When copper zinc tin selenide (I-42m) ((001) in-plane biaxial strain of -1.6%) is calculated with PET-MAD-S 1.6 (machine-learned potential), the energy relative to the unstrained cell is 2.617 meV/atom and the mean in-plane stress, positive in tension is -1.152 GPa.
When GeSb2SeTe3 (R3m) ((0001) in-plane biaxial strain of -1.5%) is calculated with rVV10, the energy relative to the unstrained cell is 3.172 meV/atom and the mean in-plane stress, positive in tension is -1.096 GPa.
When CdZnSe2 (P63mc) (+3% biaxial strain in the (0001) plane) is calculated with Stillinger-Weber (force field), the energy relative to the unstrained cell is 17.60 meV/atom and the mean in-plane stress, positive in tension is 3.632 GPa.
We ran PBE+D3(BJ) on an isolated sheet of SnGeSeTe (uniaxial strain of -0.8% in the sheet plane, transverse to the shortest primitive vector) and found that its energy relative to the unstrained cell is 0.154 meV/atom and its uniaxial stress, positive in tension is -0.129 N/m.
We ran MACE-MPA-0 (machine-learned potential) on NbAlCd2S6 (R3) ((11-20) plane strained biaxially by +1.5%, remaining dimensions unchanged) and found that its energy relative to the unstrained cell is 3.592 meV/atom and its mean in-plane stress, positive in tension is 1.697 GPa.
We ran PET-OMat-S+D3(BJ) (machine-learned potential) on Sn3HfSe8 (P-3m1) ((0001) in-plane biaxial strain of -2.4%) and found that its energy relative to the unstrained cell is 12.24 meV/atom and its mean in-plane stress, positive in tension is -3.250 GPa.
We ran WC on an isolated sheet of B2PN (+3% equibiaxial in-plane strain) and found that its energy relative to the unstrained cell is 44.89 meV/atom and its mean in-plane stress, positive in tension is 6.332 N/m.
When AlInSb2 (Cm) (-1% uniaxial strain parallel to [001]) is calculated with MACE-MPA-0 (machine-learned potential), the energy relative to the unstrained cell is 0.510 meV/atom and the uniaxial stress, positive in tension is -0.494 GPa.
When Al2In4P3Sb3 (Cm) (+3.6% uniaxial strain parallel to [100]) is calculated with PET-OMat-S (machine-learned potential), the energy relative to the unstrained cell is 7.026 meV/atom and the uniaxial stress, positive in tension is 2.196 GPa.
We ran PET-MAD-S 1.6 (machine-learned potential) on Hf2Ti6CN3 (C2/m) (-3% uniaxial strain along [100]) and found that its energy relative to the unstrained cell is 1.448 meV/atom and its uniaxial stress, positive in tension is 0.797 GPa.
When VNb3O8 (Cmmm) (-2% uniaxial strain parallel to [010]) is calculated with SevenNet-0 (machine-learned potential) (remark: not the ground state), the energy relative to the unstrained cell is 3.278 meV/atom and the uniaxial stress, positive in tension is -4.409 GPa.
When W3MoSe8 (Imm2) (-2.25% biaxial strain in the (010) plane, other dimensions held) is calculated with GFN1-xTB (tight binding), the energy relative to the unstrained cell is 11.98 meV/atom and the mean in-plane stress, positive in tension is -4.704 GPa.
When Ta2ScYO8 (P2) ((001) in-plane biaxial strain of -1.6%) is calculated with SevenNet-l3i5 (machine-learned potential), the energy relative to the unstrained cell is 5.120 meV/atom and the mean in-plane stress, positive in tension is -4.139 GPa.
We ran LDA on PtZrS2Se2 (C2/m) ((100) plane strained biaxially by +1%, remaining dimensions unchanged) and found that its energy relative to the unstrained cell is 1.913 meV/atom and its mean in-plane stress, positive in tension is 1.474 GPa.
We ran GFN1-xTB (tight binding) on SnGe (P-6m2) ((11-20) in-plane biaxial strain of +2%) and found that its energy relative to the unstrained cell is 7.594 meV/atom and its mean in-plane stress, positive in tension is 2.112 GPa.
When CoFe7 (Im-3m) ((001) in-plane biaxial strain of -2.4%) is calculated with PBEsol (remark: doubtful), the energy relative to the unstrained cell is 12.97 meV/atom.